DFT results

| Crystal | Case | Theory | Remark | Result |
|---|---|---|---|---|
| amorphous indium zinc oxide with an atomic In:Zn ratio of 1:3 | O atom (bonded to 4 Zn; 3.39 Å from the defect) at an O vacancy (charge +2; the missing O was bonded to 1 In and 3 Zn; nearest metals Zn at 2.2 Å, Zn at 2.2 Å, In at 2.6 Å, Zn at 2.6 Å and Zn at 3.5 Å) | HSE06 on r2SCAN geometries | such values missed their lab check; a learned potential made the glass | quadrupole coupling C_Q of ¹⁷O 3.76 MHz |
| amorphous In-Ga-Zn-O (In:Ga:Zn = 1:2:1) | O atom (bonded to 2 In and 2 Zn; 3.32 Å from the defect) at an O vacancy (charge 0; the missing O was bonded to 1 In and 2 Ga; nearest metals Ga at 1.5 Å, Ga at 1.8 Å, In at 2.9 Å, In at 2.9 Å and Zn at 3.2 Å) | r2SCAN | such values missed their lab check; a learned potential made the glass | quadrupole coupling C_Q of ¹⁷O -2.13 MHz; field-gradient asymmetry η 0.24 |
| amorphous gallium zinc oxide with an atomic Ga:Zn ratio of 1:5 | O atom (bonded to 4 Zn; 2.83 Å from the defect) at interstitial H (charge -1; as H on metal; nearest metals Zn at 1.6 Å, Zn at 1.8 Å, Zn at 3.0 Å, Zn at 3.0 Å and Zn at 3.2 Å) | LAK on r2SCAN geometries | such values missed their lab check; a learned potential made the glass; usually not the lowest form at this charge | quadrupole coupling C_Q of ¹⁷O -2.04 MHz |
| amorphous In-Ga-Zn-O (In:Ga:Zn = 3:1:1) | O atom (bonded to 4 In; 2.75 Å from the defect) at an O vacancy with one H 3.9 Å away (charge +1; as H on metal; the missing O was bonded to 1 In and 3 Zn; the metals nearest to the vacant site are Zn at 2.0 Å, Zn at 2.1 Å, Zn at 2.4 Å, In at 2.5 Å and In at 3.0 Å) | LAK on r2SCAN geometries | such values missed their lab check; a learned potential made the glass; the sign means little, as η is near 1 | quadrupole coupling C_Q of ¹⁷O 1.30 MHz |